First-principles data

r²SCAN run on NaAsSe2 [Cc] finished: net moment = 0.0 μB/atom
r²SCAN run on MgNi2Si2 [I4/mmm] finished: net moment = 0.0 μB/atom
r²SCAN+U run on La2ZnNiO5 [P2/m] finished: net moment = 0.0 μB/atom
r²SCAN+rVV10 run on Nd3Pt3Sb4 [I-43d] (remark: 4f moments left out) finished: net moment = 0.0 μB/atom
r²SCAN run on Sr2Sc6O3 [I4/mmm] finished: net moment = 0.0 μB/atom
HSE run on silver(II) fluoride (AgF2) [P41212] finished: net moment = 0.0 μB/atom
HSE run on TlCuThTeSe2 [Cmcm] finished: net moment = 0.0 μB/atom
r²SCAN+rVV10 run on K2AgCuO4 [Cmmm] finished: net moment = 0.0 μB/atom